At the PBEsol level, Co2ZnAl3 in P4/mmm, no. 123 shows a formation energy from the elements of -0.4 eV atom⁻¹.